DFT results

PET-OMat-S (machine-learned potential) predicts that a neutral Ti-on-Hf antisite in HfTiC2 in R-3m (28-atom cell, from the pure elements) has a formation energy of 0.35 eV.
DFT (PBEsol) predicts that a neutral Al-on-In antisite in Al1 Ga2 In1 O6 in R3, No. 146 (40-atom cell, from the pure elements) has a formation energy of -3.37 eV.
PET-OMAD-S (machine-learned potential) gives a neutral S-site vacancy (site 2 of 4) in S4 Se1 Te1 Zn6 in P3m1, No. 156 (36-atom cell, from the pure elements) a formation energy of 3.70 eV.
SevenNet-l3i5 (machine-learned potential) predicts that a neutral H interstitial defect in Ge1 Hf3 O8 in P-43m, No. 215 (24-atom cell, from the pure elements) has a formation energy of 1.78 eV.
MACE-MPA-0 (machine-learned potential) gives a neutral O-site vacancy (next to 3 Al and 1 Cu) in Al1 Cu2 Ga1 O4 in P-3m1, No. 164 (32-atom cell, from the pure elements) a formation energy of 5.89 eV.
rev-vdW-DF2 gives a neutral Te-on-Cr antisite in CrVSe2Te2 in P-6m2 (24-atom cell, from the pure elements) a formation energy of 3.50 eV.
DFT (PBEsol) predicts that a neutral Ti-site vacancy (site 2 of 2) in Hf1 N4 Ti2 Zr1 in I-4m2, No. 119 (32-atom cell, from the pure elements) has a formation energy of 3.07 eV.
MACE-MPA-0 (machine-learned potential) gives a neutral C-site vacancy in dolomite CaMgC2O6 (40-atom cell, from the pure elements) a formation energy of 9.52 eV.
DFT (PBEsol) predicts that a neutral N-site vacancy in chalcopyrite magnesium silicon nitride in I-42d, No. 122 (32-atom cell, from the pure elements) (remark: doubtful) has a formation energy of 5.30 eV.
AM05 gives a neutral Si interstitial in Ge1 Si11 in Cm, No. 8 (36-atom cell, Si-rich) (remark: doubtful) a formation energy of 2.69 eV.
PET-OMat-S+D3(BJ) (machine-learned potential) gives a neutral Sn-site vacancy (site 1 of 2) in Ge2 Hf1 O16 Si1 Sn4 in Fmmm, No. 69 (24-atom cell, from the pure elements) a formation energy of 11.14 eV.
SevenNet-0+D3(BJ) (machine-learned potential) predicts that a neutral S-site vacancy in Be2 Ge1 Li2 S1 in P4mm, No. 99 (24-atom cell, from the pure elements) has a formation energy of 3.01 eV.
PET-OMAD-S (machine-learned potential) gives a neutral Se vacancy in WNbS2Se2 in P-6m2 (24-atom cell, from the pure elements) (remark: doubtful: it includes the strain energy of another functional's geometry) a formation energy of 2.41 eV.
MACE-MPA-0 (machine-learned potential) gives a neutral Se-site vacancy (next to 3 Ta) in Se4 Ta1 W1 in P-6m2, No. 187 (24-atom cell, from the pure elements) (remark: doubtful: it includes the strain energy of another functional's geometry) a formation energy of 2.33 eV.
DFT (LDA) predicts that a neutral Sb-on-As antisite in InGaAsSb in Pmm2 (32-atom cell, from the pure elements) (remark: doubtful: it includes the strain energy of another functional's geometry) has a formation energy of 0.13 eV.
PET-OMat-S (machine-learned potential) gives a neutral Si-site vacancy in Ge2 N4 Si1 in P2_1/m, No. 11 (28-atom cell, from the pure elements) a formation energy of 11.17 eV.
PET-OMat-S (machine-learned potential) gives a neutral N-site vacancy (site 2 of 8) in ordered Si0.5Ge2.5N4 in Pm, No. 6 (28-atom cell, from the pure elements) a formation energy of 2.32 eV.
DFT (r2SCAN) predicts that a neutral Cu interstitial defect in InAs (indium monoarsenide) in Imm2, No. 44 (under +2.25% of biaxial strain in the (110) plane, 32-atom cell, As-rich) (remark: doubtful: it includes the strain energy of another functional's geometry) has a formation energy of 1.17 eV.
revPBE+D3(BJ) gives a neutral Sr-site vacancy in Cu5 Sr1 in P6/mmm, No. 191 (under +3% of biaxial strain in the (0001) plane, 36-atom cell, Sr-rich) (remark: doubtful: it includes the strain energy of another functional's geometry) a formation energy of 3.77 eV.
PBE+D3(BJ) predicts that a neutral P-on-In antisite (site 3 of 4) in In4Al2PSb5 in P3m1 (36-atom cell, from the pure elements) (remark: doubtful: it includes the strain energy of another functional's geometry) has a formation energy of 1.39 eV.
DFT (LDA) gives a neutral H interstitial defect in ordered W0.8Mo0.2S2 in Cm, No. 8 (30-atom cell, from the pure elements) (remark: doubtful: it includes the strain energy of another functional's geometry) a formation energy of 1.36 eV.
DFT (r2SCAN) gives a neutral C interstitial defect in B4 Re1 Ru1 in P-6m2, No. 187 (24-atom cell, from the pure elements) a formation energy of 5.45 eV.
DFT (PBE) predicts that a neutral S-on-Mo antisite (site 1 of 2) in Mo2 Pt1 S8 Ti1 in P3m1, No. 156 (36-atom cell, from the pure elements) (remark: doubtful: it includes the strain energy of another functional's geometry) has a formation energy of 6.27 eV.
DFT (PBE) predicts that a neutral N-site vacancy (next to 1 Ge and 2 Si) in ordered Ge1.5Si1.5N4 in R3, No. 146 (28-atom cell, from the pure elements) has a formation energy of 3.84 eV.